When strontium titanate (space group Imma) (-1.5% axial strain along [100] at fixed cross-section) is calculated with RPBE, the energy relative to the unstrained cell is 2.688 meV/atom and the uniaxial stress, positive in tension is -4.741 GPa.
We ran MACE-MPA-0 (machine-learned potential) on inverse Heusler Mn2CoAl (space group F-43m) (+2.4% biaxial strain parallel to (001), zero out-of-plane strain) and found that its energy relative to the unstrained cell is 10.92 meV/atom and its mean in-plane stress, positive in tension is 5.886 GPa.
We ran DFT-PBEsol on LiSrGaP2 (space group I-4m2) (+2% axial strain along [110] at fixed cross-section) and found that its energy relative to the unstrained cell is 2.297 meV/atom and its uniaxial stress, positive in tension is 1.965 GPa.
We ran DFT-PBEsol on Al4As3Sb (space group Pmm2) (-0.8% equibiaxial strain in (100)) and found that its energy relative to the unstrained cell is 1.348 meV/atom and its mean in-plane stress, positive in tension is -1.101 GPa.
When Na4BrCl3 (space group Pm-3m) (+4.5% biaxial strain parallel to (001), zero out-of-plane strain) is calculated with DFT-PBE, the energy relative to the unstrained cell is 12.47 meV/atom and the mean in-plane stress, positive in tension is 1.864 GPa.
When Ti3MoCo2 (space group Fmm2) (uniaxially strained by +1% along [100]) is calculated with SevenNet-0 (machine-learned potential), the energy relative to the unstrained cell is 0.407 meV/atom and the uniaxial stress, positive in tension is 0.918 GPa.
We ran PET-OMat-S (machine-learned potential) on PdCu4Al4Sn (space group Cm) (+1% equibiaxial strain in (001)) and found that its energy relative to the unstrained cell is 1.533 meV/atom and its mean in-plane stress, positive in tension is 1.595 GPa.
When nickel cobalt sulfide (space group Fd-3m) (uniaxially strained by +1.6% along [110]) is calculated with PET-OMat-S (machine-learned potential), the energy relative to the unstrained cell is 0.937 meV/atom and the uniaxial stress, positive in tension is 1.859 GPa.
When InGa3O6 (space group Cm) (+2.4% uniaxial strain along [001]) is calculated with DFT-PBE, the energy relative to the unstrained cell is 3.905 meV/atom and the uniaxial stress, positive in tension is 4.547 GPa.
When L10 PtPd (-1.5% equibiaxial strain in (001)) is calculated with MACE-MPA-0 (machine-learned potential), the energy relative to the unstrained cell is 4.751 meV/atom and the mean in-plane stress, positive in tension is -3.439 GPa.
We ran PET-OMAD-S (machine-learned potential) on Mg6S3Te2Se (space group P31m) (+0.5% equibiaxial strain in (0001)) and found that its energy relative to the unstrained cell is 0.275 meV/atom and its mean in-plane stress, positive in tension is 0.333 GPa.
When LaYV2O8 (space group I-4m2) (+2.25% shear strain between [110] and [001]) is calculated with DFT-PBEsol, the energy relative to the unstrained cell is 0.862 meV/atom and the shear stress is 0.881 GPa.
When cubic BaTiO3 (space group Pm-3m) (+2% uniaxial strain along [001], other dimensions held) is calculated with DFT-PBE, the energy relative to the unstrained cell is 4.081 meV/atom and the uniaxial stress, positive in tension is 5.003 GPa.
We ran PET-MAD-S 1.6 (machine-learned potential) on SrPbGeO4 (space group P212121) (+1.5% equibiaxial strain in (010)) and found that its energy relative to the unstrained cell is 3.100 meV/atom and its mean in-plane stress, positive in tension is 2.067 GPa.
When GeSiO4 (space group Cmmm) (uniaxially strained by +1% along [010]) is calculated with rigid-ion Morse (force field), the energy relative to the unstrained cell is 1.290 meV/atom and the uniaxial stress, positive in tension is 4.599 GPa.
We ran MACE-MPA-0 (machine-learned potential) on SnPbS2 (space group P4/mmm) (under +1.5% shear between [110] and [001]) and found that its energy relative to the unstrained cell is 0.252 meV/atom and its shear stress is 0.205 GPa.
We ran DFT-PBE on LaY2ScO6 (space group R3) (uniaxially strained by +2% along [11-20]) and found that its energy relative to the unstrained cell is 3.165 meV/atom and its uniaxial stress, positive in tension is 3.629 GPa.
We ran EAM (force field) on WMo (space group Cmme) (+1.5% biaxial strain parallel to (001), zero out-of-plane strain) and found that its energy relative to the unstrained cell is 14.21 meV/atom and its mean in-plane stress, positive in tension is 9.245 GPa.
When RbLaSn2O6 (space group P4/mmm) (-0.75% biaxial strain in the (100) plane) is calculated with MACE-MPA-0 (machine-learned potential), the energy relative to the unstrained cell is 1.527 meV/atom and the mean in-plane stress, positive in tension is -2.374 GPa.
When GaAl2As3 (space group P3m1) (+2.4% biaxial strain in the (0001) plane) is calculated with DFT-PBEsol, the energy relative to the unstrained cell is 12.39 meV/atom and the mean in-plane stress, positive in tension is 3.505 GPa.
We ran DFT (LDA) on zirconium titanate (space group Cmmm) (uniaxially strained by +0.75% along [001]) and found that its energy relative to the unstrained cell is 0.730 meV/atom and its uniaxial stress, positive in tension is 2.709 GPa.
We ran PET-OMat-S (machine-learned potential) on Ga3AlAs3Sb (space group P3m1) (+1.2% equibiaxial strain in (10-10)) and found that its energy relative to the unstrained cell is 2.643 meV/atom and its mean in-plane stress, positive in tension is 1.357 GPa.
When CdZn2SSe2 (space group Cm) (+0.5% uniaxial strain along [100]) is calculated with DFT-PBEsol, the energy relative to the unstrained cell is 0.138 meV/atom and the uniaxial stress, positive in tension is 0.372 GPa.
We ran SevenNet-l3i5 (machine-learned potential) on rutile GeO2 (space group P42/mnm) (-0.8% uniaxial strain along [100]) and found that its energy relative to the unstrained cell is 0.340 meV/atom and its uniaxial stress, positive in tension is -1.397 GPa.